DFT results

compound  space group  case  method  result  expt.
In$_{4}$GaSb$_{5}$  No. 44  -  GGA-PBEsol  lowest optical phonon at the zone centre (negative if imaginary) 34.56 cm⁻¹  -
corundum-type Ti2O3  R-3c  (0001) surface, 6.9 Å film  GGA-PBE  work function 3.16 eV  Ti2O3 (R-3c): work function = 3.9 eV (single crystal, (10-12) face, UHV cleaved)